{"formula": "SnGe7Te4", "sg": "Cm", "xc": "HSE06 hybrid DFT", "theoretical band gap E_g [eV]": 0.00}
{"formula": "Sn2TeSe", "sg": "P4/mmm", "xc": "r2SCAN meta-GGA", "theoretical band gap E_g [eV]": 0.00}
{"formula": "CsRbCaCl4(100) slab", "sg": "I4mm", "case": "film thickness 10.6 Å", "xc": "HSE06 hybrid DFT", "theoretical band gap E_g [eV]": 5.92}
{"formula": "V5Ga3", "sg": "I-4m2", "xc": "N12", "theoretical band gap E_g [eV]": 0.00}
{"formula": "Co2ZnAl3(101) slab", "sg": "P4/mmm", "case": "film thickness 10.9 Å", "xc": "HSE06 hybrid DFT", "theoretical band gap E_g [eV]": 0.00}
{"formula": "AgBC4P4", "sg": "P-43m", "xc": "DD-r2SCANH", "theoretical band gap E_g [eV]": 5.07}
{"formula": "HfZr3NbN5", "sg": "I4mm", "xc": "optPBE-vdW", "theoretical band gap E_g [eV]": 0.00}
{"formula": "Ta3WRu2(101) slab", "sg": "P4/mmm", "case": "film thickness 6.0 Å", "xc": "r2SCAN+SOC", "theoretical band gap E_g [eV]": 0.00}